DFT results

When Sn substituting for Ga in Ti2Ga in P63/mmc (1 in 12) is calculated with GGA-PBE, the density of states within about 0.4 eV of the Fermi level is 1.076 states/eV per atom.

We ran LDA+SOC on cadmium-site indium (InCd) in B1 cadmium oxide (25% In) and found that its density of states within about 0.4 eV of the Fermi level is 0.127 states/eV per atom.